First-principles data

## CoNiPt2 (P-6m2)
PBEsol results
remark: doubtful: two programs disagree under PBEsol
net magnetization: 0.82 Bohr magnetons per atom